Calculations on the initial uptake of bis(ethylcyclopentadienyl)ruthenium after the inhibitor trimethoxy(propyl)silane (100 Pa; a layer with a one-molecule gap in each cell wherever it stays) on amorphous WO3 with 4.1 OH per nm² (a model of tungsten's native oxide) versus methylated amorphous SiO2 (a model of SiOCH), with 2.8 Si-CH3 and 1.4 OH per nm² (precursor pressure of 10 Pa) with transition-state theory on r2SCAN+rVV10 (no better than guessing on published processes) (remark: this method missed its lab check on sticking probabilities; first steps on ideal surfaces, not a film's selectivity; one patch of a glass that a learned potential made; the limits are for a further step that takes 1 s or no time; the slab may have a lower form; this approach missed its lab check on selectivity; uptake on SiOCH may be too high; uptake on oxidised W is rough) yield a lower-bound log₁₀ uptake-rate ratio, oxidised W/SiOCH, at 150 °C of 7.8 and an upper limit of the base-10 logarithm of the uptake rate on oxidised tungsten relative to SiOCH at 150 °C of 11.7.